{"formula": "Hg2SiS4", "sg": "I-42m", "case": "(100) surface, 8.7 Å film", "xc": "HSEsol", "computed band gap [eV]": 2.77}
{"formula": "AlPt₄Sc₂Si₃", "sg": "P4̄m2, no. 115", "case": "Ge_Si (8-fold site), 1 of 12 replaced", "xc": "r2SCAN+SOC", "density of states within about 0.4 eV of the Fermi level [states/eV per atom]": 0.478}
{"formula": "CaCs₂Cl₂I₂", "sg": "I4/mmm, no. 139", "case": "Se_I, 1 of 10 replaced", "xc": "r2SCAN+D3(BJ)", "substitution energy [eV]": 2.73}
{"formula": "LaGe₃", "sg": "R3̄m, no. 166", "xc": "PBEsol", "density of states within about 0.4 eV of the Fermi level [states/eV per atom]": 0.485}
{"formula": "(112̄0) Sn₆Cu₅Co surface", "sg": "R3̄, no. 148", "case": "film thickness 10.6 Å", "xc": "rVV10", "work function [eV]": 4.51}
{"formula": "(110) Pt₄Ta₃ surface", "sg": "I4/mmm, no. 139", "case": "film thickness 11.9 Å", "xc": "r2SCAN+SOC", "work function [eV]": 4.90}
{"formula": "PdLi₂Br₆", "sg": "P3̄1m, no. 162", "case": "Vac_Li (q = 0), 27 atoms per supercell", "xc": "LDA", "remark": "doubtful", "net spin moment of the cell [μB]": 0.211, "largest spin moment on one atom [μB]": 0.021}
{"formula": "TiMoAlN", "sg": "P63mc", "case": "Sb substituting for Mo, 1 in 8", "xc": "HSEsol", "density of states within about 0.4 eV of the Fermi level [states/eV per atom]": 0.421}